DFT results

At the r2SCAN level, Ca2YPt9 (R-3m) shows a density of states at the Fermi energy of 0.57 per eV per atom.
At the r2SCAN level, SrIrGe (P63/mmc) shows a density of states at the Fermi energy of 0.57 per eV per atom.
According to r2SCAN, LiBa2Pb6 (Fm-3m) has a density of states at the Fermi energy of 0.30 per eV per atom.
According to r2SCAN, CaIr6Ge3Si (P-6m2) has a density of states at the Fermi energy of 0.31 per eV per atom.
At the r2SCAN level, Y5ZrIr6 (Cmmm) shows a density of states at the Fermi energy of 0.36 per eV per atom.
According to r2SCAN, Ba3In8Ge3 (Immm) has a density of states at the Fermi energy of 0.42 per eV per atom.
At the r2SCAN level, MgPdGa5 (P4/mmm) shows a density of states at the Fermi energy of 0.31 per eV per atom.
At the r2SCAN level, Sc4Ag2ZnGa (R-3m) shows a density of states at the Fermi energy of 0.64 per eV per atom.